First-principles data

Within r²SCAN+rVV10, the reaction [C2H3O2]* + Ti(NMe2)4 → NMe2* + [C2H3O2]Ti(NMe2)3* (Ti(NMe2)4 = tetrakis(dimethylamido)titanium) at a full inhibitor layer of acetic acid (bound by AcOH → C2H3O2* + ½ H2; 7.6 per nm²), less one molecule per cell, on clean ruthenium (0001) surface (1.57 nm² of surface per supercell) is found to have a Ti–O distance between the reacting atoms in the transition state of 1.97 angstrom, a Ti–N distance between the reacting atoms in the transition state of 2.98 angstrom and a N–Ru distance between the reacting atoms in the transition state of 3.20 angstrom.